Computed values

With PBEsol, we obtain for Mg dissolved in Al at 250°C under −0.5 GPa (remark: positive pressure is hydrostatic tension) an exchange activation energy of 0.448 eV, a solute relaxation volume of 4.80 Å³ and an attempt rate of 5.43 THz.

Calculations on Al in Cu at 600 °C and −0.9 GPa with PBEsol (remark: positive pressure is hydrostatic tension) yield an exchange activation energy of 0.618 eV and a solute relaxation volume of 2.55 Å³.